1. IrCl(CO) adsorbed on the mixed aluminum/iridium-terminated (110) face of IrAl already covered with 4.9 iodine atoms per square nanometer, periodic surface cell of 1.02 square nanometres: optB88-vdW//rev-vdW-DF2 (remark: the same calculation in rev-vdW-DF2 missed its lab check on clean surfaces) ΔE_form, energy zero set by solid Ir and CH₄, H₂O, HCl and H₂ gases 0.93 eV, adsorption energy relative to that on the clean surface (positive = destabilized) 0.43 eV
2. amorphous GeS2, reaction Ge-S + HBr → Ge-Br + H-S of one molecule with one Ge-S bond, at one 2.21 Å bond picked for a low transition state, with the attacked Ge bonded to 4 S, and the leaving S to 2 Ge at an angle of 99° to the bond: transition-state theory on r2SCAN+rVV10 (remark: not checked against measurements; a learned potential made the glass; the attacked bond doesn't fully break; no tunnelling or back reaction) log₁₀(k0/s⁻¹) at 25 °C, with the zero-point term absorbed into the prefactor k0 12.6, common logarithm of the rate constant in s⁻¹ at T = 400 °C, given a molecule neighboring the bond 9.1, reaction rate per bond at 400 °C in equilibrium with a gas reservoir at 1 bar (log10 of the value in s⁻¹) 5.2, log₁₀(k0/s⁻¹) at 400 °C, with the zero-point term absorbed into the prefactor k0 12.5, common logarithm of the rate constant in s⁻¹ at T = 900 °C, given a molecule neighboring the bond 10.5, reaction rate per bond at 900 °C in equilibrium with a gas reservoir at 1 bar (log10 of the value in s⁻¹) 5.5
3. amorphous GaZnO_x (Ga/Zn = 5/1), O atom (bonded to 4 Ga; to 3 Ga without the defect; 2.56 Å from the defect) at interstitial H (charge -1; as H on metal; nearest metals Zn at 1.7 Å, Ga at 1.7 Å, Zn at 2.8 Å, Ga at 3.1 Å and Ga at 3.1 Å): r²SCAN (remark: not checked against measurements; a learned potential made the glass; usually not the lowest form at this charge; without the cell's charged background, about 0.2 eV higher per unit of positive charge; with the core hole its sign may differ) initial-state O 1s core-level binding energy shift relative to the O average in the defect-free film -0.28 eV, defect-induced initial-state shift in the O 1s binding energy of the same atom -0.21 eV
4. the reaction W(C2H4)Br* → WBr* + C2H4* on W(110): optB88-vdW//rev-vdW-DF2 (remark: this method puts whole depositions too far uphill) ΔE_rxn (species adsorbed separately) 0.37 eV
5. α-cristobalite SiO₂(101) surface with 4.9 single silanols/nm², etch step (*O)3SiF + H2O(g) → (*O)2SiF(OH) + *OH (H2O breaking the Si-O back bond; biaxially strained by +2%), lateral cell size: 1.70 nm²: HSE06-D3(BJ)//r2SCAN+rVV10 with a CCSD(T) cluster correction (remark: not checked against measurements) adsorption energy E_ads before reaction (negative = exothermic) -0.67 eV, reaction energy from separated reactants to product 0.40 eV
6. amorphous phase of LaAlO₃, reaction La-O + HBr → La-Br + H-O of one molecule with one La-O bond, at a 2.32 Å bond chosen for low product energy, attacked La: 6 O, leaving O: 4 La at 108°, 112° and 126° to the bond: r2SCAN+rVV10 (remark: a learned potential made the glass; other bonds change too; the molecule falls apart with no barrier; the attacked bond doesn't fully break) ZPVE contribution to the reaction energy ΔEr (w.r.t. the gas-phase reactant and guest-free glass) 0.16 eV
7. N substituting for O near the interface of Al₂O₃ on Al₀.₂₅Ga₀.₇₅N(0001), 1.0 Å into amorphous Al₂O₃ from interface 1, Ga face (0001) of Al₀.₂₅Ga₀.₇₅N against Al₂O₃, site bonded to 2 Al + 1 Ga: HISS (remark: one site in one model; a metastable level in HSE06; includes a wider rearrangement of the stack; not converged with the cell's size; the same calculation in HSE06 missed its lab check) trap energy ET − EV for the +2/+1 transition, with respect to the Al₀.₂₅Ga₀.₇₅N valence band 2.01 eV
8. 4H-silicon carbide, Mg_{Si}-Oᵢ complex, 4H polytype, charge +1, spin 1/2, on the quasi-cubic site of Si, about C1 symmetry, nucleus: Mg with 1 O at 1.99 Å and 4 C at 2.02 to 2.46 Å, part of the defect, 2.1 Å from the atom with the most spin: DD-PBE0 on HSE06 geometries (remark: the isotropic part lacks core polarization) isotropic hyperfine constant a(²⁵Mg) 6.00 MHz, anisotropic ²⁵Mg hyperfine coupling constant b (A∥ = a + 2b) -3.96 MHz
9. H interstitial close to the Ge(001)/Al₂O₃ interface, 2.2 Å into the Ge from interface 2, the lower (001) face of Ge against Al2O3, bonded to 1 O at charge +1, bonded to 1 Ge at charge -1: HISS (remark: one site in one model; a metastable level in HSE06; the same calculation in HSE06 missed its lab check) defect level (0/-1) above EV of germanium 0.51 eV
10. formation of SiF₄ and SiH(GeH₃)₂(SiH₃) from HF and SiF₃(Si(GeH₃)₂(SiH₃)) in an aqueous medium, undissociated species, c = 1 mol/L, pure H2O as implicit solvent only: r2SCAN-D4/SMD//B3LYP-D4 (remark: checked against only a few measurements; the continuum hydrates HF too weakly) free energy of reaction ΔGr (T = 25 °C) -117.4 kJ mol⁻¹
11. zinc orthostannate (Zn₂SnO₄) (space group P4₁22), Ir_{Sn} defect: r²SCAN (remark: the spin is unsure) N_unpaired (q = +2) 3, N_unpaired (q = +1) 2, N_unpaired (q = 0) 1, N_unpaired (q = -1) 0.0, Ir local moment for q = +2 (PAW sphere) 1.43 μ_B, Ir local moment for q = +1 (PAW sphere) 1.14 μ_B
12. zirconium carbide (ZrC) (space group Fm-3m), Ge solute, rich limits from the elemental reference phases or the onset of spontaneous vacancy formation, neglecting secondary compound phases: r²SCAN (remark: this method missed its lab check; this route is in doubt) equilibrium activation energy for diffusion by the Zr vacancy mechanism, relative to its most stable site (Zr-rich limit) 13.49 eV, Q (V_Zr mechanism, equilibrium, C-rich, from the most stable site) 10.06 eV
13. amorphous In-Ga-Zn oxide (In:Ga:Zn = 1:1:2), Ga atom (neighbours O at 1.83, 1.84 and 1.85 Å; H at 1.62 Å; nearest metal Ga at 3.08 Å; 1.62 Å from the defect) at an O vacancy with one H 3.1 Å away (charge -1; as H on metal; the missing O was bonded to 2 Ga and 1 Zn; the metals nearest to the vacant site are In at 1.8 Å, Zn at 2.1 Å, Ga at 2.7 Å, In at 3.0 Å and Ga at 3.1 Å): LAK on r2SCAN geometries (remark: such values missed their lab check; a learned potential made the glass; it may ionize in a larger cell; metals trap two of the electrons, and in HSE06 such forms are almost never as stable as charge +1) quadrupole interaction constant C_Q of the ⁷¹Ga nucleus -13.3 MHz, EFG asymmetry parameter η 0.55
14. monoclinic hafnium oxide (space group P2₁/c), Lu_{Hf}-Si_{Hf} complex, charge -1, atom: O with 1 Si at 1.63 Å, 1 Hf at 2.04 Å and 1 Lu at 2.25 Å, 1.6 Å from the defect: HSE06 ΔSCF on r2SCAN geometries (remark: such values missed their lab check) ΔEB(O 1s) relative to the same site in the perfect lattice 0.64 eV, O 1s core-level binding energy shift relative to the average over O sites in the perfect crystal 0.38 eV
15. pristine Co(0001), Mo atom (bonded to O and 4 Cl, and to 2 Co of the surface) of intact adsorbed MoOCl4, coverage 1.19 × 10¹⁴ cm⁻²: r2SCAN on r2SCAN+rVV10 geometries (remark: at best metastable, as a reacted form is lower) Q_Bader of Mo (ground state) 1.57 e, ground-state μ_spin(Mo) -1.53 μ_B
16. amorphous InZnO_x (In/Zn = 1/3), O atom (bonded to 2 In and 2 Zn; 3.82 Å from the defect) at an O vacancy (charge +2; the missing O was bonded to 1 In and 3 Zn; nearest metals Zn at 2.3 Å, In at 2.3 Å, Zn at 2.6 Å, Zn at 2.7 Å and Zn at 2.7 Å): HSE06 on r2SCAN geometries (remark: such values missed their lab check; a learned potential made the glass; the sign means little, as η is near 1) electric quadrupole coupling constant C_Q of the O-17 nucleus 1.47 MHz